First-principles data

Within r2SCAN, N_i in Ta2C (P-3m1, no. 164) (lowest-energy site, N coordinated by 6 Ta and 2 C, relative to gas-phase N2) (remark: not checked against measurements) is found to have a heat of solution without zero-point correction of -1.17 eV and a dissolution energy including zero-point vibrational energy of -1.14 eV.

Within r²SCAN+rVV10 on rescaled r²SCAN geometries, B bound to the Si vacancy in MoSi2 (I4/mmm, no. 139) (B uptake from B2H6 with H2 evolution, at a site bordered by 5 Si and 5 Mo, counting the cost of creating the vacancy by moving one Si to its elemental phase) (remark: not checked against measurements; vacancy energies converge slowly with the cell's size in this crystal) is found to have a heat of solution without zero-point correction of 1.70 eV and a ZPE-corrected solution energy (ZPE from r2SCAN) of 1.31 eV.

Within RPBE on r²SCAN geometries, Ga_N in Ta4N5 (I4/m, no. 87) (most favorable crystallographically distinct site) (remark: not checked against measurements) is found to have a Ga impurity formation energy, referenced to bulk Ga and N2 of 4.36 eV.

Within r2SCAN, C trapped at a vacancy of Ru in RuO2 (P42/mnm) (C next to 3 O, including the vacancy's formation, C taken from diamond, removed Ru referred to the pure element) (remark: not checked against measurements; run without spin, though r2SCAN would give the crystal moments) is found to have a heat of solution without zero-point correction of 2.14 eV.

One CO2 molecule in amorphous phase of TiSi2O6 (energetically preferred site in one glass model, centered 2.98 Å from the nearest atom of the unperturbed network, closest approach O–Ti at 2.88 Å) was studied in r²SCAN on r²SCAN+rVV10 geometries (remark: not checked against measurements; a learned potential made the glass; for the intact gas, which may also react with the glass), where its incorporation energy relative to the isolated gas species (negative if bound) equals -0.23 eV.

Within HSE06 on r²SCAN geometries, an interstitial Ge atom in organosilicate glass (SiCOH) with one methyl per three Si atoms (for q = 0, averaged over cells with only the lowest-energy site of each counted) (remark: not checked against measurements; the glass is a bond-switching model) is found to have an E_sol (ref. free Ge atom) of -1.56 eV.

Within PBEsol on r²SCAN geometries, Ca_Ru in RuTi (Pm-3m, no. 221) (element-rich limits at μi = μi(pure element) or where a vacancy formation energy reaches zero, other compounds neglected) (remark: not checked against measurements; may not be converged with the cell's size) is found to have a Ca impurity formation energy in the Ru-rich limit, referenced to bulk Ca of 4.53 eV and a Ca impurity formation energy in the Ti-rich limit, referenced to bulk Ca of 3.02 eV.

Ir_Ti in TiN (Fm-3m, no. 225) was studied in optB86b-vdW on r²SCAN geometries (remark: not checked against measurements), where its dissolution energy of Ir with elemental bulk Ir and Ti as reference states equals 6.60 eV.

Within r2SCAN, Na on Ti's site in TiC (Fm-3m) (remark: not checked against measurements) is found to have a dissolution energy of Na with elemental bulk Na and Ti as reference states of 7.85 eV.

Interstitial Cl in MoP (P-6m2) (most stable site, Cl next to 3 Mo and 6 P, Cl taken from HCl with release of H2) was studied in PBEsol on rescaled r²SCAN geometries (remark: not checked against measurements), where its heat of solution without zero-point correction equals 7.18 eV and its ZPE-corrected solution energy (ZPE from r2SCAN) equals 7.21 eV.

F bound to the N vacancy in Ta4N3 (I4/mmm, no. 139) (lowest-energy V_N site, F coordination: 5 Ta + 4 N, incl. E_f(V_N), μ_F from F2(g), μ_N from pure N) was studied in RPBE on rescaled r²SCAN geometries (remark: not checked against measurements), where its heat of solution without zero-point correction equals 0.85 eV and its ZPE-corrected solution energy (ZPE from r2SCAN) equals 0.88 eV.

Within optB86b-vdW on r²SCAN geometries, In_Si in TaSi2 (P6_222, no. 180) (remark: not checked against measurements) is found to have a dissolution energy of In with elemental bulk In and Si as reference states of 1.86 eV.

Within r2SCAN, Na_i in MoN (Pnma, no. 62) (remark: not checked against measurements; the perfect host can distort, which makes this less sure; it pushes an atom of Mo off its site) is found to have a dissolution energy of Na, referenced to bulk Na of 8.17 eV.

Ga_i in TiB2 (P6/mmm, no. 191) was studied in r2SCAN (remark: not checked against measurements; may not be converged with the cell's size; it pushes an atom of B off its site), where its dissolution energy of Ga, referenced to bulk Ga equals 9.32 eV.

Within HSE06 on r²SCAN geometries, an additional silver atom in the amorphous Si4O5N2 matrix (charge state +2, EF at midgap, averaged over the lowest-energy site of each cell) (remark: not checked against measurements; a learned potential made the glass; charge or spin leaves the guest in some cells) is found to have an E_sol (ref. free Ag atom) of 2.23 eV.

Within RPBE on rescaled r²SCAN geometries, C bound to the N vacancy in TaN (P-62m, no. 189) (C coordinated by 5 Ta, vacancy formation energy included, referenced to diamond and elemental N) (remark: not checked against measurements) is found to have a heat of solution without zero-point correction of 0.68 eV.

Within optB86b-vdW on r²SCAN geometries, Ga_C in Ti3SiC2 (P6_3/mmc, no. 194) (remark: not checked against measurements) is found to have a Ga impurity formation energy, referenced to bulk Ga and diamond of 4.43 eV.

an additional platinum atom in the amorphous Al2O3 matrix (charge state +3, EF at midgap, averaged over the lowest-energy site of each cell) was studied in DD-PBE0 on r²SCAN geometries (remark: not checked against measurements; a learned potential made the glass), where its E_sol (ref. free Pt atom) equals 0.19 eV.

One NH3 molecule in amorphous phase of As2Se3 (energetically preferred site in one glass model, centered 2.76 Å from the nearest atom of the unperturbed network, closest approach N–As at 2.42 Å) was studied in r²SCAN+rVV10 (remark: not checked against measurements; a learned potential made the glass), where its incorporation energy relative to the isolated gas species (negative if bound) equals -0.80 eV and its zero-point energy correction to the solution energy equals 0.09 eV.

O bound to the C vacancy in ZrC (Fm-3m, no. 225) (relative to the defect-free crystal, O adjacent to 6 Zr, H2O as O source and H2 as by-product, pure C as reservoir for the removed C) was studied in PBEsol on rescaled r²SCAN geometries (remark: not checked against measurements), where its heat of solution without zero-point correction equals -1.92 eV and its ZPE-corrected solution energy (ZPE from r2SCAN) equals -2.15 eV.

Within r2SCAN, Os_Al in NbAl3 (I4/mmm, no. 139) (lowest-energy inequivalent site, rich limits bounded by the elemental phases or spontaneous vacancy formation, competing compounds not considered) (remark: not checked against measurements) is found to have an Os impurity formation energy in the Nb-rich limit, referenced to bulk Os of 1.07 eV and an Os impurity formation energy in the Al-rich limit, referenced to bulk Os of 1.71 eV.

Nb_Si in Pd2Si (P-62m, no. 189) (most favorable crystallographically distinct site) was studied in optB86b-vdW on r²SCAN geometries (remark: not checked against measurements), where its dissolution energy of Nb with elemental bulk Nb and Si as reference states equals 1.98 eV.

Ga_Ti in Ti5Si3 (P6_3/mcm, no. 193) (most favorable crystallographically distinct site) was studied in RPBE on r²SCAN geometries (remark: not checked against measurements), where its dissolution energy of Ga with elemental bulk Ga and Ti as reference states equals 1.71 eV.

Within RPBE on r²SCAN geometries, vanadium at the tungsten position in W2N (I4_1/amd, no. 141) (remark: not checked against measurements; the host's order may not be its lowest) is found to have a dissolution energy of V with elemental bulk V and W as reference states of -1.48 eV.